Computed values

crystal; case; theory; remark; Zn 1s binding energy shift in the initial-state approximation, relative to the Zn mean in the pristine film [eV]; defect-induced initial-state shift in the Zn 1s binding energy of the same atom [eV]
amorphous InGaZnO4 quenched at 270 K/ps; "Zn atom (bonded to 5 O; 2.32 Å from the defect) at interstitial H (charge -1; as H on metal; nearest metals Ga at 1.6 Å, Zn at 2.3 Å, Zn at 2.5 Å, In at 3.1 Å and Ga at 3.1 Å)"; r2SCAN meta-GGA; "not checked against measurements; a learned potential made the glass; usually not the lowest form at this charge; without the cell's charged background, about 0.2 eV higher per unit of positive charge; with the core hole its sign may differ"; -0.06; -0.12